Formula	Space group	Case	Functional	Remark	Result
Ga$_3$Al$_2$Sb$_5$	Cm, No. 8	substitutional Pb on the Al site (site 2 of 2), substituted fraction x = 1/6	DFT-PBEsol	doubtful: it includes the strain energy of another functional's geometry	ΔE$_{sub}$ 1.18 eV
GeSi$_5$N$_8$	I-4, No. 82	substitutional Ga on the Si site (site 1 of 2), substituted fraction x = 1/10	LAK	doubtful: it includes the strain energy of another functional's geometry	ΔE$_{sub}$ 3.10 eV
MoGeSi	Pnma, No. 62	-	DFT-PBEsol	-	formation energy from the elements -0.37 eV atom⁻¹
GaAlO$_3$	R3c, No. 161	(11-20)-oriented surface, 9.7 Å thick	DFT (LDA)	-	VBM depth below vacuum 7.37 eV